DFT results

DD-PBE0 on HSE06 geometries gives interstitial Au in 4H-SiC (P63mc) (4H polytype, charge +2, spin 1/2, about Cs symmetry, nucleus: Si with 4 C at 1.84 to 1.89 Å, 1.84 Å from the atom with the most spin, mean of 2 alike) (remark: the isotropic part lacks core polarization) an isotropic HFCC of ²⁹Si of 20.6 MHz and an anisotropic ²⁹Si hyperfine constant b (A∥ = a + 2b) of 0.27 MHz. r2SCAN on HSE06 geometries predicts that substitutional B next to Ni at an interstitial site in Si (elemental silicon) (charge 0, spin 1/2, about Cs symmetry, nucleus: Si with 4 Si at 2.36 to 2.38 Å, 2.93 Å from the atom with the most spin, mean of 2 alike) (remark: another electronic state than HSE06's; the isotropic part lacks core polarization) has an isotropic HFCC of ²⁹Si of 0.58 MHz and an anisotropic ²⁹Si hyperfine constant b (A∥ = a + 2b) of 0.28 MHz.